First-principles data

FeGa3 in P42/mnm, (001) surface, 6.6 Å film; PBE (remark: doubtful); average distance from each atom to its closest neighbor 2.407 angstrom; slab thickness between the outermost nuclei 6.234 angstrom; shortest interatomic distance 2.329 angstrom
CoNiB2 in Amm2, (0 1 0) surface, 8.6 Å film; PBEsol; average distance from each atom to its closest neighbor 1.915 angstrom; slab thickness between the outermost nuclei 7.092 angstrom; shortest interatomic distance 1.747 angstrom
hcp Rh in P63/mmc, (0001) surface, 11.0 Å film; PBE; average distance from each atom to its closest neighbor 2.673 angstrom; slab thickness between the outermost nuclei 8.690 angstrom; shortest interatomic distance 2.667 angstrom
TaSi3C4 in P3m1, (11-20) surface, 4.7 Å film; PBEsol; average distance from each atom to its closest neighbor 1.849 angstrom; slab thickness between the outermost nuclei 3.334 angstrom; shortest interatomic distance 1.772 angstrom
WZ GaAs, (10-10) surface, 13.9 Å film; PBEsol; average distance from each atom to its closest neighbor 2.439 angstrom; slab thickness between the outermost nuclei 12.11 angstrom; shortest interatomic distance 2.376 angstrom
Li3PS2Se2 in P-421m, (1 0 0) surface, 9.2 Å film; PBE; average distance from each atom to its closest neighbor 2.259 angstrom; slab thickness between the outermost nuclei 8.742 angstrom; shortest interatomic distance 2.040 angstrom
CoPtSi2 in P21, (0 0 1) surface, 14.4 Å film; PBE; average distance from each atom to its closest neighbor 2.361 angstrom; slab thickness between the outermost nuclei 13.40 angstrom; shortest interatomic distance 2.260 angstrom
ZrN in P63/mmc, (10-10) surface, 8.2 Å film; PBEsol; average distance from each atom to its closest neighbor 2.224 angstrom; slab thickness between the outermost nuclei 6.870 angstrom; shortest interatomic distance 2.190 angstrom
thortveitite-type In2Si2O7, (1 1 0) surface, 5.2 Å film; PBEsol; average distance from each atom to its closest neighbor 1.722 angstrom; slab thickness between the outermost nuclei 4.194 angstrom; shortest interatomic distance 1.637 angstrom
InAlS3 in R3c, (11-20) surface, 9.5 Å film; PBE; average distance from each atom to its closest neighbor 2.347 angstrom; slab thickness between the outermost nuclei 9.613 angstrom; shortest interatomic distance 2.270 angstrom
ordered W0.5Mo0.5GeSi in Cm, (0 1 0) surface, 4.9 Å film; PBE; average distance from each atom to its closest neighbor 2.567 angstrom; slab thickness between the outermost nuclei 3.639 angstrom; shortest interatomic distance 2.432 angstrom
Co2NiSi6 in I4/mmm, (100) surface, 7.5 Å film; PBEsol; average distance from each atom to its closest neighbor 2.294 angstrom; slab thickness between the outermost nuclei 5.900 angstrom; shortest interatomic distance 2.250 angstrom
ordered GaTe0.5Se0.25S0.25 in Cm, two-dimensional crystal, 1 layer; PBE+D3(BJ); average distance from each atom to its closest neighbor 2.482 angstrom; thickness between the outermost atoms 5.215 angstrom; length of lattice vector a 3.896 angstrom; b-axis lattice constant 6.693 angstrom
MnBi in P63/mmc, (10-10) surface, 11.0 Å film; PBEsol; average distance from each atom to its closest neighbor 2.769 angstrom; slab thickness between the outermost nuclei 9.719 angstrom; shortest interatomic distance 2.710 angstrom
Ti3AgS3 in P63/mmc, (0001) surface, 11.2 Å film; LDA; average distance from each atom to its closest neighbor 2.382 angstrom; slab thickness between the outermost nuclei 9.622 angstrom; shortest interatomic distance 2.295 angstrom
NbVO5 in Cm, (0 1 0) surface, 7.4 Å film; PBEsol; average distance from each atom to its closest neighbor 1.732 angstrom; slab thickness between the outermost nuclei 6.313 angstrom; shortest interatomic distance 1.601 angstrom
KLaTi2O6 in I-42m, (1 0 0) surface, 5.5 Å film; PBEsol; average distance from each atom to its closest neighbor 1.967 angstrom; slab thickness between the outermost nuclei 4.582 angstrom; shortest interatomic distance 1.767 angstrom
AlGa3N4 in Cm, (010) surface, 6.4 Å film; PBE; average distance from each atom to its closest neighbor 1.872 angstrom; slab thickness between the outermost nuclei 4.922 angstrom; shortest interatomic distance 1.801 angstrom
SnGeSeTe in Pmc21, sheet, 1 layer; rev-vdW-DF2; average distance from each atom to its closest neighbor 2.717 angstrom; thickness between the outermost atoms 2.761 angstrom; length of lattice vector a 4.205 angstrom; b-axis lattice constant 4.668 angstrom
NbNi2In in P4/mmm, (110) surface, 8.9 Å film; PBEsol; average distance from each atom to its closest neighbor 2.512 angstrom; slab thickness between the outermost nuclei 7.106 angstrom; shortest interatomic distance 2.396 angstrom
PtSeTe in P3m1, sheet, 2 layers; rev-vdW-DF2; average distance from each atom to its closest neighbor 2.612 angstrom; thickness between the outermost atoms 7.846 angstrom; average interlayer spacing 5.126 angstrom
HfPdSi in Pnma, (0 0 1) surface, 3.8 Å film; PBE; average distance from each atom to its closest neighbor 2.490 angstrom; slab thickness between the outermost nuclei 2.172 angstrom; shortest interatomic distance 2.389 angstrom
ordered HfS0.5Se1.5 in P-3m1, two-dimensional crystal, 2 layers; r2SCAN+D3(BJ); average distance from each atom to its closest neighbor 2.610 angstrom; thickness between the outermost atoms 9.324 angstrom; average interlayer spacing 6.170 angstrom
Ca2Si2As3Br3 in Cm, (0 1 0) surface, 6.2 Å film; PBEsol; average distance from each atom to its closest neighbor 2.497 angstrom; slab thickness between the outermost nuclei 7.346 angstrom; shortest interatomic distance 2.188 angstrom